1. Br2ClFrMn (space group No. 63): DFT-r2SCAN (remark: not the ground state) highest zone-center phonon frequency of the computed cell 258.4 cm^-1, largest local spin magnetic moment μ_spin 4.545 μ_B, ΔH_mix relative to FrMnCl3 (P63/mmc) and FrMnBr3 (P63/mmc) 2.152 meV atom⁻¹
2. Cd2MgSe4Zn (space group No. 8): N12 highest zone-center phonon frequency of the computed cell 290.2 cm^-1
3. Br4K2O2Os (space group No. 139): DFT-HSE06 highest zone-center phonon frequency of the computed cell 1007 cm^-1
4. FeNiP2Pd2 (space group No. 115): PET-OMat-S (machine-learned potential) highest zone-center phonon frequency of the computed cell 432.3 cm^-1
5. AlAs4GaIn2 (space group No. 6): DFT-r2SCAN highest zone-center phonon frequency of the computed cell 350.3 cm^-1, ΔH_mix relative to In3AlAs4 (Amm2) and Ga3AlAs4 (Amm2) 19.54 meV atom⁻¹
6. BrRb (space group No. 194): DFT-r2SCAN highest zone-center phonon frequency of the computed cell 99.18 cm^-1
7. AgMnInS3 (space group P1), -1% biaxial strain in the (001) plane: DFT-r2SCAN highest zone-center phonon frequency of the computed cell 342.6 cm^-1, largest local spin magnetic moment μ_spin 4.274 μ_B, energy difference ΔE with respect to the unstrained lattice 1.187 meV atom⁻¹, average in-plane stress (tensile positive) -0.802 GPa
8. Ge4N8SiSn (space group No. 6): DFT-r2SCAN highest zone-center phonon frequency of the computed cell 958.5 cm^-1, ΔH_mix relative to SnSi5N8 (Pm) and SnGe5N8 (Pm) 20.30 meV atom⁻¹
9. MoNb2W3 (space group P4/mmm): PET-MAD-S 1.6 (machine-learned potential) highest zone-center phonon frequency of the computed cell 223.4 cm^-1
10. Al2Fe3Hf (space group No. 65): MACE-MPA-0 (machine-learned potential) highest zone-center phonon frequency of the computed cell 313.4 cm^-1
11. CaLa2Pt3 (space group No. 123): PET-OMat-S (machine-learned potential) highest zone-center phonon frequency of the computed cell 197.3 cm^-1
12. Bi2La2O4SSe (space group No. 6): DFT-r2SCAN highest zone-center phonon frequency of the computed cell 440.9 cm^-1, ΔH_mix relative to LaBiO2Se (P21/m) and LaBiO2S (P21/m) 2.863 meV atom⁻¹
13. Ca3SSi (space group No. 74): DFT-r2SCAN highest zone-center phonon frequency of the computed cell 342.8 cm^-1
14. MgS (space group No. 12): r2SCAN+D3(BJ) highest zone-center phonon frequency of the computed cell 382.6 cm^-1
15. In2SeTe (space group No. 8): MACE-MPA-0+D3(BJ) (machine-learned potential) highest zone-center phonon frequency of the computed cell 207.1 cm^-1, ΔH_mix relative to InSe (R3m) and InTe (R3m) 3.817 meV atom⁻¹
16. O4PbSr2 (space group No. 64): DFT-r2SCAN highest zone-center phonon frequency of the computed cell 643.2 cm^-1